When Fr2NaAlF6 (space group Fm-3m) is calculated with LDA+SOC, the calculated smallest direct gap is 5.829 eV.
When CsRbAgSb (space group Ama2) (+3% biaxial strain in the (001) plane) is calculated with rSCAN, the calculated smallest direct gap is 1.362 eV.